Simulation summary

Bi2AuTe4 (R-3m) | r2SCAN+rVV10 | ρ 8.67 g/cm^3 | cohesive energy of the solid 2.83 eV atom⁻¹ | electronic density of states at the Fermi level N(EF) 0.798 per eV per atom
TlY16Ni14PaO56 (C2/m) | r2SCAN+U | ρ 6.04 g/cm^3 | signed distance to the hull of all other phases (positive above) 92 meV per atom
PbGa2S4 (Fddd, no. 70) | r2SCAN+rVV10 | ρ 4.90 g/cm^3 | signed distance to the hull of all other phases (positive above) -15 meV per atom | cohesive energy of the solid 3.89 eV atom⁻¹; vs observed: density = 4.8 g/cm³ (orthorhombic)
Ni2Te (R3m) | r²SCAN | ρ 8.04 g/cm^3 | signed distance to the hull of all other phases (positive above) 86 meV per atom | cohesive energy of the solid 3.91 eV atom⁻¹ | electronic density of states at the Fermi level N(EF) 0.89 per eV per atom
vanadium dioxyfluoride (VO2F) (C2/c, no. 15) | r2SCAN+U+rVV10 | ρ 3.41 g/cm^3 | signed distance to the hull of all other phases (positive above) 54 meV per atom
LaSc4As5 (I4/m) | r²SCAN | ρ 5.12 g/cm^3 | cohesive energy of the solid 5.00 eV atom⁻¹ | electronic density of states at the Fermi level N(EF) 0.098 per eV per atom
CsTa5W2Si14N28 (Pm, no. 6) | r²SCAN | ρ 5.36 g/cm^3 | signed distance to the hull of all other phases (positive above) 40 meV per atom | cohesive energy of the solid 6.31 eV atom⁻¹
Mg2GeTe2Se2 (C2) | r2SCAN+rVV10 | ρ 4.32 g/cm^3 | signed distance to the hull of all other phases (positive above) 139 meV per atom | cohesive energy of the solid 3.30 eV atom⁻¹